{"compound": "an O vacancy near the interface of amorphous HfO2 on amorphous In3GaZn2O8", "system": "0.5 Å into the amorphous In3GaZn2O8 from interface 2, total charge 0, reaction: the O vacancy + H2 → 2 H on its cations", "method": "r²SCAN+rVV10", "remark": "one path at one site in one model; may include a change elsewhere in the stack; not checked against measurements", "energy of the final state relative to the neutral site alone and H2 in the gas [eV]": 0.47}
{"compound": "zinc oxide (ZnO)", "system": "tin–gallium defect pair (Sn_Zn–Ga_Zn), net charge +1 e", "method": "DFT-r2SCAN", "remark": "such values missed their lab check", "initial-state O 1s binding-energy shift from the perfect crystal (one atom 1.4 Å from the defect's centre) [eV]": 0.48, "initial-state O 1s binding-energy shift from the perfect crystal (one atom 2.3 Å from the defect's centre) [eV]": 0.83, "initial-state O 1s binding-energy shift from the perfect crystal (one atom 2.4 Å from the defect's centre) [eV]": 1.05, "initial-state O 1s binding-energy shift from the perfect crystal (one atom 2.5 Å from the defect's centre) [eV]": 1.05, "initial-state O 1s binding-energy shift from the perfect crystal (mean over 2 atoms 3.4 Å from the defect's centre, the lower in value of 2 sorts there) [eV]": 0.63, "initial-state O 1s binding-energy shift from the perfect crystal (one atom 3.4 Å from the defect's centre, the higher in value of 2 sorts there) [eV]": 0.77}
{"compound": "otherwise clean Si(001)-(2×1) surface", "system": "band of the bend of GeH bonded to three Si (2 modes per cell) at the reacting site before the step H* + H* → H2(g) (at the two atoms of one dimer (Si-H and Ge-H)), A_cell = 2.4 nm²", "method": "r²SCAN+rVV10", "remark": "not checked against measurements; this method's intensities are noisy on Si and Ge, and weak ones by twofold or more", "infrared intensity (per cell, field normal to the surface) [km/mol]": 0.2}
{"compound": "β-Ga2O3 (C2/m) with Ta on 1.67% of the Ga sites (6.3×10²⁰ cm⁻³)", "system": "periodic array of neutral dopants, site beside 6 O, at the undoped r2SCAN lattice, no spin-orbit coupling", "method": "LAK on r²SCAN geometries", "remark": "not checked against measurements", "dopant scattering potential for electrons (rms matrix element times cell volume, between states 0.56 Å⁻¹ apart and 0.92 eV from the band edge) [eV Å³]": 5}
{"compound": "AlHCl₂* → AlCl₂* + H* step on the Al-terminated γ-TiAl(110) slab", "method": "r²SCAN+rVV10//rev-vdW-DF2", "remark": "this method puts whole depositions too far uphill; the slab's lower magnetic state isn't used", "reaction energy (each species adsorbed separately) [eV]": -0.46}
{"compound": "the gas-phase dissociative electron attachment e⁻ + AlCl2(hfac) → AlCl2 + hfac⁻", "system": "hfac: hexafluoroacetylacetonato", "method": "ωB97M-V//ωB97X-D3(BJ)", "remark": "not checked against measurements", "thermochemical threshold energy at 0 K [eV]": 1.95}
{"compound": "low-density amorphous structure of InGaZnO₄ at 4.75 grams per cubic centimetre", "system": "Ga atom (bonded to 4 O; 3.86 Å from the defect) at interstitial H (charge +1; as a hydroxyl; nearest metals In at 2.8 Å, In at 2.8 Å, Ga at 2.8 Å, In at 2.9 Å and Ga at 2.9 Å)", "method": "HSE06 on r²SCAN geometries", "remark": "such values missed their lab check; a learned potential made the glass; the sign means little, as η is near 1", "quadrupole coupling C_Q of ⁷¹Ga [MHz]": 17.2}
{"compound": "amorphous indium-gallium oxide (2:1 In:Ga)", "system": "O atom (bonded to 2 In and 1 Ga; 3.33 Å from the defect) at interstitial H (charge -1; as a hydroxyl; nearest metals Ga at 2.4 Å, In at 2.7 Å, In at 2.8 Å, In at 2.8 Å and In at 3.2 Å)", "method": "DFT-r2SCAN", "remark": "such values missed their lab check; a learned potential made the glass; it may ionize in a larger cell; metals trap two of the electrons, and in HSE06 such forms are almost never as stable as charge +1", "quadrupole coupling C_Q of ¹⁷O [MHz]": 5.66, "field-gradient asymmetry η": 0.25}
{"compound": "gaseous TiH2", "system": "name: titanium dihydride", "method": "CCSD(T)//ωB97X-D3(BJ)", "remark": "not checked against measurements; a ground state's spin is unsure; not a one-electron transition, so may not be a spectrum's first strong band", "anion vertical detachment energy [eV]": 0.70}
{"compound": "EtCpH on Rh(211)", "system": "EtCpH: 1-ethylcyclopentadiene", "method": "optB88-vdW//rev-vdW-DF2", "remark": "the same calculation in rev-vdW-DF2 missed its lab check", "adsorption energy (negative if bound) [eV]": -2.93, "formation energy (against CH4(g) and H2(g)) [eV]": 4.16}
{"compound": "gas-phase reaction Hf(MeCp)2(CH3)2 + SiH3OH → Hf(OSiH3)(MeCp)(CH3)2 + MeCpH", "system": "second reactant: a molecular model of a lone silanol, in its smallest model; surface modeled: silica; MeCpH: 1-methylcyclopentadiene", "method": "ωB97X-D3(BJ)", "reaction entropy at 298 K and 1 bar [J/(mol K)]": 59.0, "zero-point contribution to the reaction enthalpy [kJ/mol]": -7.3}
{"compound": "polar orthorhombic (Pca21) Hf0.5Zr0.5O2 with Si on 6.25% of the cation sites", "system": "(111) film at -1% biaxial strain, one quasi-random Hf15Zr15Si2O64 cell, single domain, axis 1 the long one and 3 along the polarization as counted from fluorite", "method": "r²SCAN+rVV10", "remark": "not checked against measurements", "elastic constant C44 [GPa]": 84, "elastic constant C55 [GPa]": 53, "elastic constant C66 [GPa]": 105}
{"compound": "amorphous In-Ga-Zn oxide (In:Ga:Zn = 3:1:2)", "system": "Zn atom (bonded to 4 O at 1.91 to 2.26 Å), defect-free, quenched sample 3", "method": "r²SCAN with semicore states", "remark": "such values missed their lab check; a learned potential made the glass", "quadrupole coupling C_Q of ⁶⁷Zn [MHz]": 38.3}
{"compound": "freestanding ZrO₂ membrane with (101) faces and 5 cation layers, derived from the tetragonal P42/nmc polymorph", "system": "Miller indices based on a 3.6 × 3.6 × 5.2 Å unit cell, each surface carrying 1 extra O in peroxide form per 45 Å² cell", "method": "PBEsol on r²SCAN+rVV10 geometries", "remark": "not checked against measurements", "surface energy (mean of both faces, relative to the crystal and free O2 at 0 K) [J/m²]": 1.14, "energy relative to the bulk monoclinic (P21/c) phase and free O2 at 0 K [meV per cation]": 401.8, "energy of the crystal that it was cut from relative to the bulk monoclinic (P21/c) phase [meV per cation]": 78.7, "energy change from the bare film (per O added as a peroxide, taking up O2, negative if favorable) [eV]": -0.149, "magnitude of the difference between its faces' vacuum levels [eV]": 0.00}
{"compound": "amorphous In-Ga-Zn oxide (In:Ga:Zn = 3:1:1)", "system": "O atom (bonded to 3 In and 1 Ga at 1.83 to 2.33 Å), defect-free, quenched sample 4", "method": "r²SCAN with semicore states", "remark": "such values missed their lab check; a learned potential made the glass", "quadrupole coupling C_Q of ¹⁷O [MHz]": -2.93}
{"compound": "(0001) surface of ruthenium carrying 4.0 Cl per nm² on the terrace", "system": "etch step *RuO3 + *Cl → RuO3Cl(g) (the Ru is an adatom, and takes Cl from the terrace), A = 1.01 nm² per surface cell", "method": "RPBE//r²SCAN+rVV10", "remark": "not checked against measurements; a higher saddle may lie on the way; a lower path may exist; a structure isn't fully relaxed; the product is barely a minimum", "reverse barrier (from the adsorbed products) [eV]": 0.05}
{"compound": "wurtzite-type GaN with antimony substituted on 33.3% of the cation sites", "system": "fully relaxed, single Ga₃₂Sb₁₆N₄₈ SQS", "method": "HSE06 on r²SCAN+rVV10 geometries", "remark": "this method missed its lab check", "theoretical band gap (counting any defect levels) [eV]": 1.16}
{"compound": "clean TiN(100) surface", "system": "reaction Hf(NMe2)4 → C8H23HfN4* + H* (by C-H scission, on the surface's metal atoms; Hf(NMe2)4 = tetrakis(dimethylamido)hafnium) at a full inhibitor layer of butylphosphonic acid (bound by BuPO3H2 → PC4H10O3* + ½ H2; 5.6 per nm²), less one molecule per cell,, 1.78 nm² supercell, gas pressure 10 Pa", "method": "transition-state theory on r²SCAN+rVV10", "remark": "not checked against measurements; from a constrained structure, not a true saddle; with estimated vibrations", "log10 of the prefactor of the reaction from the adsorbed state in s⁻¹ (250 °C)": 7.8, "log10 of the rate constant of the reaction from the adsorbed state in s⁻¹ (250 °C)": -25.4}
{"compound": "Re at the Σ11 (113) symmetric tilt grain boundary about [11̄0] in bcc Mo", "system": "1 solute atom per 0.99 nm²", "method": "DFT-PBEsol", "remark": "only its sign in r2SCAN was checked against measurements", "Rice-Wang change in the work of separation per solute atom (negative if embrittling) (solute at its most stable site on either fracture surface) [eV]": 0.33}
{"compound": "Ti_Zr in free-standing monolayer 1T-ZrS₂", "method": "r²SCAN+rVV10", "remark": "not checked against measurements", "formation energy when neutral (from hcp Ti and hcp Zr) [eV]": 1.07}
{"compound": "wurtzite-type Zn₀.₆₇Mg₀.₃₃O with beryllium substituted on 8.33% of the cation sites", "system": "stress-free, one Zn₂₈Mg₁₆Be₄O₄₈ SQS, homogeneous ferroelectric reversal along the path through the layered-hexagonal nonpolar reference", "method": "DFT-r2SCAN", "remark": "the same calculation in r2SCAN+rVV10 missed its lab check; real films switch at far lower fields", "intrinsic coercive field from the path's steepest slope (forward) [MV/cm]": 14.8, "intrinsic coercive field from the path's steepest slope (backward) [MV/cm]": 15.3}
{"compound": "2H-MoSe₂", "space_group": "No. 194", "system": "substitutional phosphorus impurity at the molybdenum site", "method": "r²SCAN+rVV10 with HSE06 band edges", "remark": "a less sure level; this method missed its lab check on levels", "zero phonon line (electron capture at charge 0) [eV]": 0.88, "relaxation energy (electron capture at charge 0) [eV]": 0.04, "emission width at 300 K (electron capture at charge 0) [eV]": 0.11}
{"compound": "aqueous [CrF6]³⁻", "system": "octahedral, quartet", "method": "B3LYP-D4/C-PCM with 12 explicit outer waters", "mean bond length from Cr to F [Å]": 1.936, "number of hydrogen bonds donated to the outer waters": 0.00, "number of hydrogen bonds accepted from the outer waters": 10}
{"compound": "hexagonal Sr-In compound SrIn₃", "space_group": "No. 194", "system": "crystal structure from r2SCAN", "method": "DFT-HSE06", "mean Fermi velocity [×10⁵ m/s]": 8.20}
{"compound": "gaseous Ta(OH)4", "system": "name: tetrahydroxotantalum", "method": "binary-encounter-Bethe (BEB) theory on Hartree-Fock orbitals with an ωB97M-V threshold", "remark": "not checked against measurements; Hartree-Fock's electronic state may differ from DFT's", "total electron-impact ionization cross section at 50 eV [Å²]": 9.97, "total electron-impact ionization cross section at 70 eV [Å²]": 11.1, "total electron-impact ionization cross section at 100 eV [Å²]": 11.3, "total electron-impact ionization cross section at 200 eV [Å²]": 9.69, "total electron-impact ionization cross section at 500 eV [Å²]": 6.04, "total electron-impact ionization cross section at 1000 eV [Å²]": 3.75}
{"compound": "3C-CSi", "system": "substitutional tin impurity at the carbon site", "method": "DFT-r2SCAN", "remark": "this charge state isn't settled; may be far off, from a poor partition", "Bader charge of the Sn atom (defect charge +3) [e]": -0.25, "Bader charge of the Sn atom (defect charge +2) [e]": -0.65}
{"compound": "NO adsorbed on fluorinated monoclinic HfO2(001), with 7.6 bridging F per nm²", "system": "coverage 0.95 per nm², intact", "method": "RPBE-D3//r²SCAN+rVV10", "remark": "not checked against measurements; one of several forms of this termination; the surface is metastable, as it has a lower form", "adsorption energy (negative if bound) [eV]": -0.37}
{"compound": "polar orthorhombic (Pca21) Hf₀.₅Zr₀.₅O₂ with Ti on 6.25% of the cation sites", "system": "(111) film, equibiaxial strain -3%, one SQS realization, cell contents Hf₁₅Zr₁₅Ti₂O₆₄", "method": "DFT (LDA)", "remark": "not checked against measurements", "theoretical band gap (counting any defect levels) [eV]": 3.12}
{"compound": "Pca21 Y:ZrO₂ (6.25% Y on the cation sublattice, 1.56% compensating V_O on the O sublattice, dopants filling adjacent (001) cation planes in sequence)", "system": "variable-cell relaxation to zero stress, Zr₃₀Y₂O₆₃ supercell", "method": "DFT-r2SCAN", "mean static permittivity (at fixed strain)": 28.9, "mean optical permittivity": 4.95, "static permittivity along the long axis a (at fixed strain)": 22.1, "static permittivity along b (at fixed strain)": 30.0, "static permittivity along the polar axis c (at fixed strain)": 34.7}
{"compound": "cubic Al-Sc compound Al₃Sc", "space_group": "No. 221", "system": "sodium diffusing by the vacancy mechanism, substitutional on the Al site, paired with V_Al", "method": "PBEsol on r²SCAN geometries", "remark": "not checked against measurements", "solute-vacancy binding energy (positive if they attract) [eV]": 0.04}
{"compound": "a-WO₃ with 4.1 OH/nm² (W native oxide model)", "system": "bis(ethylcyclopentadienyl)ruthenium adsorbed on a full inhibitor layer of bis(dimethylamino)dimethylsilane (bound by SiMe2(NMe2)2 + 2 H* → SiC4H13N* + C2H7N; 2.0 per nm²), 1.46 nm² supercell, gas pressure 10 Pa", "method": "transition-state theory on ωB97M-V//r²SCAN+rVV10", "remark": "not checked against measurements; one patch of a glass that a learned potential made; with estimated vibrations", "log10 of the equilibrium fractional coverage by the intact molecule, ignoring reactions (250 °C)": -5.9}
{"compound": "an isolated pair of neutral Cu and Kr atoms", "system": "lowest electronic state found, head-on collision, by centre-of-mass energy", "method": "scalar-relativistic r²SCAN", "remark": "not checked against measurements", "distance of closest approach (at 1 eV) [Å]": 2.000, "distance of closest approach (at 3 eV) [Å]": 1.782, "distance of closest approach (at 10 eV) [Å]": 1.529, "distance of closest approach (at 30 eV) [Å]": 1.286, "distance of closest approach (at 100 eV) [Å]": 1.019, "distance of closest approach (at 300 eV) [Å]": 0.803}